orthorhombic CaH2, (010) surface, 3.5 Å thin film by DFT (LDA) -> electron affinity 2.4 eV
Bi2O2S [I4/mmm], (100) surface, 7.6 Å thin film by SCAN -> electron affinity 3.3 eV
InAl2N3 [P3m1], (11-20) surface, 9.8 Å thin film by DFT (PBE) -> electron affinity 4.1 eV
Sc2Ge2S5, freestanding sheet by TPSS -> electron affinity 5.1 eV
BN, freestanding sheet by DFT (PBEsol) -> electron affinity 1.3 eV
SrCaBr4 [R-3m], (11-20) surface, 10.4 Å film by HSE06@PBE -> electron affinity 2.0 eV
SnGeTe2 [Cm], (010) surface, 4.3 Å thin film by DFT (PBEsol) -> electron affinity 4.0 eV
Hf2SnSO5, sheet by DFT (PBEsol) (remark: doubtful) -> electron affinity 4.5 eV